α-Al2O3, Ga-vacancy pair (Ga(Al)–Va(Al)), charge -1, spin 1, about C1 symmetry, nucleus: O with 3 Al at 1.87 to 1.99 Å, 7.0 Å from the atom with the most spin; hybrid DFT (HSE06); p-projected spin magnetization within the atom's PAW sphere: 0.652 electrons
monoclinic ZrO2 (P21/c), N on O's site next to Nb on Zr's site, charge +1, spin 1/2, on the O site with 3 Zr at a mean 2.09 Å, about C1 symmetry, nucleus: O with 3 Zr at 2.03 to 2.18 Å, 2.81 Å from the atom with the most spin; hybrid DFT (HSE06) (remark: this charge is never the stable one); p-projected spin magnetization within the atom's PAW sphere: 0.024 electrons
ferroelectric orthorhombic HfO2, Y-Zr pair (Y(Hf)–Zr(Hf)), charge 0, spin 1/2, about C1 symmetry, nucleus: O with 3 Hf at 2.05 to 2.15 Å, 2.7 Å from the atom with the most spin; hybrid DFT (HSE06) (remark: the electron may be partly the host's own); p-projected spin magnetization within the atom's PAW sphere: 0.033 electrons
monoclinic Ga2O3, Zn-Zr pair (Zn(Ga)–Zr(Ga)), charge +1, spin 1/2, on the Ga site with 4 O at a mean 1.84 Å and the Ga site with 6 O at a mean 2.00 Å, about C1 symmetry, nucleus: O with 3 Ga at 1.87 to 2.03 Å, 2.38 Å from the atom with the most spin; hybrid DFT (HSE06); p-projected spin magnetization within the atom's PAW sphere: 0.223 electrons
wurtzite AlN (P63mc, hexagonal), substitutional Os impurity at the Al site, charge -2, spin 3/2, about C3v symmetry, nucleus: N with 3 Al at 1.83 Å and 1 Os at 2.21 Å, 2.21 Å from the atom with the most spin, mean of 3 alike; hybrid DFT (HSE06); p-projected spin magnetization within the atom's PAW sphere: 0.048 electrons
BN (F-43m, cubic), substitutional Zn impurity at the B site, charge +1, spin 1, about C3v symmetry, nucleus: N with 4 B at 1.56 to 1.57 Å, 2.39 Å from the atom with the most spin, mean of 6 alike; hybrid DFT (HSE06); p-projected spin magnetization within the atom's PAW sphere: 0.043 electrons
hafnon (HfSiO4), Si-vacancy pair (Si(Hf)–Va(O)), charge +1, spin 1/2, about Cs symmetry, nucleus: O with 1 Si at 1.63 Å and 2 Hf at 2.20 to 2.23 Å, 1.63 Å from the atom with the most spin; hybrid DFT (HSE06) (remark: this charge is never the stable one); p-projected spin magnetization within the atom's PAW sphere: 0.064 electrons
A-La2O3, Al-N pair (Al(La)–N(O)), charge +2, spin 1/2, on the O site with 4 La at a mean 2.39 Å, about C1 symmetry, nucleus: O with 1 N at 1.37 Å and 5 La at 2.70 to 3.11 Å, 1.37 Å from the atom with the most spin; hybrid DFT (HSE06); p-projected spin magnetization within the atom's PAW sphere: 0.199 electrons
bixbyite Y2O3, Ge-vacancy pair (Ge(Y)–Va(O)), charge -2, spin 1/2, on the Y site with 6 O at a mean 2.28 Å, about C1 symmetry, nucleus: O with 3 Y at 2.15 to 2.23 Å, 3.29 Å from the atom with the most spin; hybrid DFT (HSE06); p-projected spin magnetization within the atom's PAW sphere: 0.019 electrons
ZrHfO4 (Pc, monoclinic), Y-Y pair (Y(Hf)–Y(Zr)), polar orthorhombic phase, Hf and Zr in alternate (001) planes, charge -1, spin 1/2, about C1 symmetry, nucleus: O with 2 Hf at 2.05 to 2.28 Å and 1 Zr at 2.18 Å, 2.36 Å from the atom with the most spin; hybrid DFT (HSE06) (remark: this charge is never the stable one); p-projected spin magnetization within the atom's PAW sphere: 0.227 electrons